We ran HSE on calcium dioxide (C2/c) and found that its computed least direct gap is 5.27 eV.